Calculated properties

Th$_3$Ba$_2$Na$_3$F$_{18}$ in #229, neutral Th vacancy by r2SCAN meta-GGA -> change in total cell magnetization due to one vacancy 0.00 Bohr magnetons
Zr$_9$Li$_{17}$N$_{17}$ in #8, neutral N vacancy by r2SCAN meta-GGA -> change in total cell magnetization due to one vacancy 1 Bohr magnetons
Ta$_7$Cu$_3$O$_{19}$ in #176, neutral O vacancy by r2SCAN meta-GGA -> change in total cell magnetization due to one vacancy 0.00 Bohr magnetons
BAs$_3$N in #149, neutral N vacancy by r2SCAN meta-GGA -> change in total cell magnetization due to one vacancy 0.00 Bohr magnetons
SnPbTe$_2$ in #166, neutral Sn vacancy by r²SCAN+rVV10 -> change in total cell magnetization due to one vacancy 0.00 Bohr magnetons
AuBa$_2$O$_3$ in #71, neutral O vacancy by r²SCAN+rVV10 -> change in total cell magnetization due to one vacancy 0.00 Bohr magnetons
Nb$_2$Zr$_7$N$_9$ in #225, neutral N vacancy by r2SCAN meta-GGA -> change in total cell magnetization due to one vacancy 0.00 Bohr magnetons
Tc5FeRh2 in Amm2, neutral Fe vacancy by r2SCAN meta-GGA -> change in total cell magnetization due to one vacancy 0.81 Bohr magnetons
ZrLu$_2$N$_2$ in #164, neutral N vacancy by r²SCAN+rVV10 -> change in total cell magnetization due to one vacancy 1.12 Bohr magnetons
Be$_3$AsN in #221, neutral N vacancy by r2SCAN meta-GGA -> change in total cell magnetization due to one vacancy 0.00 Bohr magnetons
Sc2WO6 in P321, neutral O vacancy by r2SCAN meta-GGA (remark: unsure) -> change in total cell magnetization due to one vacancy 0.00 Bohr magnetons
Mo$_2$NbLi$_3$Se$_4$ in #2, neutral Se vacancy by r²SCANh -> change in total cell magnetization due to one vacancy 0.00 Bohr magnetons
layered LiCrO2 in R-3m, neutral O vacancy by r2SCAN meta-GGA -> change in total cell magnetization due to one vacancy 0.00 Bohr magnetons
Ta$_5$CuBiAg$_5$Cs$_{12}$Te$_{20}$Se$_4$ in #22, neutral Ag vacancy by r²SCAN+rVV10 -> change in total cell magnetization due to one vacancy 0.89 Bohr magnetons
Cd$_5$OS$_4$ in #119, neutral Cd vacancy by r2SCAN meta-GGA -> change in total cell magnetization due to one vacancy 0.00 Bohr magnetons
Al$_2$GaKTe$_4$ in #15, neutral Ga vacancy by r2SCAN meta-GGA -> change in total cell magnetization due to one vacancy 1 Bohr magnetons
Ca2AgCd3As4 in P-3m1, neutral Ca vacancy by r2SCAN meta-GGA -> change in total cell magnetization due to one vacancy 0.00 Bohr magnetons
Mn$_8$Ca$_7$Si$_{17}$O$_{48}$ in #1, neutral Si vacancy by r²SCAN+U -> change in total cell magnetization due to one vacancy 0.29 Bohr magnetons
Sr9Bi2Te6 in Cmc21, neutral Te vacancy by r²SCAN+rVV10 -> change in total cell magnetization due to one vacancy 0.00 Bohr magnetons
KWO3 in Pn-3, neutral O vacancy by r2SCAN meta-GGA -> change in total cell magnetization due to one vacancy 0.00 Bohr magnetons
Cd$_2$YbCa$_2$As$_2$Se$_2$ in #166, neutral Se vacancy by r2SCAN meta-GGA -> change in total cell magnetization due to one vacancy 0.00 Bohr magnetons
NaFe$_2$AsO$_{12}$S$_2$ in #2, neutral O vacancy by r²SCAN+rVV10 -> change in total cell magnetization due to one vacancy 0.00 Bohr magnetons
beta-calcium chromite, neutral O vacancy by r²SCAN+U -> change in total cell magnetization due to one vacancy 0.00 Bohr magnetons
Bi$_2$O$_6$C$_4$ in #12, neutral O vacancy by r²SCAN+rVV10 -> change in total cell magnetization due to one vacancy 0.00 Bohr magnetons